First-principles data

## As₅BGa₂In₂(100) in I-4m2, 7.9 Å slab
r²SCAN results
calculated VBM–CBM gap: 0.34 eV